DFT results

Crystal  Case  Method  Remark  Result
bare Mo(110) slab  Br atom (bonded to Ti, and to 2 Mo of the surface; one of 2 alike) of intact adsorbed TiBr4, coverage 0.89 per nm²  PBEsol ΔSCF on r2SCAN+rVV10 geometries  its lab check passed, but had no case like this; partly dissociated, with a bond stretched by over 18%; at best metastable, as a reacted form is lower  core-level Br 3d5/2 binding energy (from the Fermi level, calibrated to one measured line) 69.76 eV
anatase TiO₂(001) hydroxylated to 4.7 terminal OH groups/nm²  Br atom (no bond to the surface; accepting 2 H bonds from O) of reacted HBr (split into Br (with no bond to the surface) and H (on O)), coverage 0.78 per nm²  PBEsol ΔSCF on r2SCAN+rVV10 geometries  its lab check passed, but had no case like this; the real surface's full reconstruction is left out; other products may be lower  core-level Br 3d5/2 binding energy (from the vacuum level of the adsorbate-free surface, calibrated to one measured line) 72.92 eV
β-Si3N4(0001) with 6.0 Si-H and 6.0 NH per nm²  Br atom (no bond to the surface; accepting 3 H bonds from N) of reacted HBr (split into Br (with no bond to the surface) and H (on N)), coverage 0.67 per nm²  PBEsol ΔSCF on r2SCAN+rVV10 geometries  its lab check passed, but had no case like this; other products may be lower  core-level Br 3d5/2 binding energy (from the vacuum level of the adsorbate-free surface, calibrated to one measured line) 71.64 eV